First-principles data

r²SCAN predicts that Rb2Ag7 [P-3m1] has a density of 7.24 g/cm^3, a formation energy with respect to competing phases of 130 meV atom⁻¹, a crystal binding energy relative to isolated atoms of 2.27 eV atom⁻¹ and a density of states at the Fermi level of 0.30 per eV per atom.

r²SCAN gives SiCO4 [I-4] a density of 2.78 g/cm^3, a formation energy with respect to competing phases of 240 meV atom⁻¹ and a crystal binding energy relative to isolated atoms of 5.89 eV atom⁻¹.

r²SCAN predicts that Fe2NiPd [I-4m2] has a density of 9.15 g/cm^3, a formation energy with respect to competing phases of 79 meV atom⁻¹, a crystal binding energy relative to isolated atoms of 4.56 eV atom⁻¹ and a density of states at the Fermi level of 0.92 per eV per atom.

r²SCAN gives MnSnF6 [Fm-3m] a density of 3.57 g/cm^3, a formation energy with respect to competing phases of 9 meV atom⁻¹ and a crystal binding energy relative to isolated atoms of 4.28 eV atom⁻¹. Measurements on MnSnF6 (LiSbF6 type, R-3) find a density of 3.99 g/cm³ (from X-ray cell).

r²SCAN+rVV10 gives CaHfO2(OH)2 [Fdd2] a density of 5.67 g/cm^3, a formation energy with respect to competing phases of 11 meV atom⁻¹ and a crystal binding energy relative to isolated atoms of 5.84 eV atom⁻¹.

r²SCAN+rVV10 predicts that AlSb (aluminium antimonide) has a density of 4.23 g/cm^3, a formation energy with respect to competing phases of -238 meV atom⁻¹ and a crystal binding energy relative to isolated atoms of 3.51 eV atom⁻¹. When it is measured, the density is 4.218 g/cm³ (sphalerite) and the cohesive energy is 160 kcal/mol (ZnS type, atomization enthalpy at 298 K, thermochemical cycle).

r²SCAN gives Th3Ti2SiO12 [C2/c] a density of 7.31 g/cm^3 and a crystal binding energy relative to isolated atoms of 7.34 eV atom⁻¹.

r²SCAN+D4 gives Au5BrCl4 [C2/m] a density of 7.77 g/cm^3 and a formation energy with respect to competing phases of 14 meV atom⁻¹.

r²SCAN gives Li2Ag2SiTe4 [I-42m] a density of 5.21 g/cm^3, a formation energy with respect to competing phases of 84 meV atom⁻¹ and a crystal binding energy relative to isolated atoms of 2.90 eV atom⁻¹.

r²SCAN predicts that CsLiCdTe2 [I-4m2] has a density of 4.88 g/cm^3 and a formation energy with respect to competing phases of -41 meV atom⁻¹.

r²SCAN+rVV10 gives Tl2Pt3Se2S2 [P2/m] a density of 10.11 g/cm^3 and a crystal binding energy relative to isolated atoms of 4.28 eV atom⁻¹.

PBE gives SrLaCuO4 [I4mm] a density of 6.25 g/cm^3, a formation energy with respect to competing phases of 35 meV atom⁻¹, a crystal binding energy relative to isolated atoms of 5.34 eV atom⁻¹ and a density of states at the Fermi level of 0.03 per eV per atom.

r²SCAN predicts that Ag2MnIn [Fm-3m] has a density of 8.90 g/cm^3, a crystal binding energy relative to isolated atoms of 2.86 eV atom⁻¹ and a density of states at the Fermi level of 0.331 per eV per atom.

r²SCAN predicts that CsPa(BO3)2 [I41/amd] (non-spin-polarized) has a density of 4.45 g/cm^3 and a crystal binding energy relative to isolated atoms of 6.58 eV atom⁻¹.

r²SCAN+U predicts that RbFe2F6 [Imm2] has a density of 3.93 g/cm^3.

r²SCAN predicts that Fe3As [Fm-3m] has a density of 8.33 g/cm^3, a formation energy with respect to competing phases of 129 meV atom⁻¹, a crystal binding energy relative to isolated atoms of 4.15 eV atom⁻¹ and a density of states at the Fermi level of 0.66 per eV per atom.

r²SCAN predicts that NaTlIn [P63mc] has a density of 6.90 g/cm^3, a crystal binding energy relative to isolated atoms of 2.01 eV atom⁻¹ and a density of states at the Fermi level of 0.36 per eV per atom.

PBE gives Sc2Ti3Si3 [P63/mcm] a density of 3.86 g/cm^3, a crystal binding energy relative to isolated atoms of 5.36 eV atom⁻¹ and a density of states at the Fermi level of 0.51 per eV per atom.

r²SCAN+U gives CrTcSbO6 [P42nm] a density of 6.21 g/cm^3.

r²SCAN+rVV10 predicts that Ge5As2Te [Imm2] has a density of 5.39 g/cm^3, a crystal binding energy relative to isolated atoms of 3.60 eV atom⁻¹ and a density of states at the Fermi level of 0.084 per eV per atom.

r²SCAN predicts that AlHF2 [Ima2] has a density of 2.56 g/cm^3, a formation energy with respect to competing phases of 40 meV atom⁻¹ and a crystal binding energy relative to isolated atoms of 4.48 eV atom⁻¹.

r²SCAN+rVV10 predicts that RbScF4 [Cmcm] has a density of 3.29 g/cm^3, a formation energy with respect to competing phases of 21 meV atom⁻¹ and a crystal binding energy relative to isolated atoms of 5.35 eV atom⁻¹.

r²SCAN+rVV10 predicts that V2O5 (divanadium pentoxide) [C2/m] has a density of 3.33 g/cm^3, a formation energy with respect to competing phases of 40 meV atom⁻¹ and a crystal binding energy relative to isolated atoms of 5.90 eV atom⁻¹. When V2O5 (Pmmn) is measured, the density is 3.32 g/cm³ (293 K) and the cohesive energy is 5.6292 eV per atom (0 K).

r²SCAN+D4 predicts that (Se3S5)(Br2)2 [Cm] has a density of 3.09 g/cm^3.

r²SCAN gives LiB2N2 [Immm] a density of 1.94 g/cm^3, a formation energy with respect to competing phases of 76 meV atom⁻¹ and a crystal binding energy relative to isolated atoms of 5.77 eV atom⁻¹.

r²SCAN gives CsIrS2 [R-3m] a density of 7.17 g/cm^3 and a formation energy with respect to competing phases of 6 meV atom⁻¹.

r²SCAN gives Na2Pd3H9 [P-3m1] a density of 4.80 g/cm^3, a formation energy with respect to competing phases of 43 meV atom⁻¹, a crystal binding energy relative to isolated atoms of 2.72 eV atom⁻¹ and a density of states at the Fermi level of 0.13 per eV per atom.

r²SCAN+U predicts that InBr (indium monobromide) [Cmcm] has a density of 4.97 g/cm^3. As measured, InBr (Cmcm) has a density of 4.96 g/cm³ (orthorhombic, 298 K).

r²SCAN predicts that AgScB4S8 [C2] has a density of 3.20 g/cm^3 and a crystal binding energy relative to isolated atoms of 4.61 eV atom⁻¹.

r²SCAN+U predicts that Li11Mn2Rh4Ir3O20 [P-1] has a density of 6.64 g/cm^3 and a density of states at the Fermi level of 0.168 per eV per atom.

PBE+U predicts that FeVO4 (iron orthovanadate) [P-421m] has a density of 4.58 g/cm^3. Experimentally, FeVO4 (P-1) has a density of 3650 kg/m³.

r²SCAN predicts that KAlH4 (potassium tetrahydroaluminate) [Cmcm] has a density of 1.10 g/cm^3, a formation energy with respect to competing phases of 19 meV atom⁻¹ and a crystal binding energy relative to isolated atoms of 2.55 eV atom⁻¹. When KAlH4 (phase not stated) is measured, the density is 1.28 g/cm³ (experimental density, tetragonal).